Calculated properties

According to PET-OMAD-S (machine-learned potential), Zr4CdAlC2 (P-6m2) has a second-order elastic constant C44 of 44.47 GPa.
According to PET-OMAD-S (machine-learned potential), rhombohedral TaNb2WGe4 (R3m, #160) has a second-order elastic constant C44 of 90.01 GPa.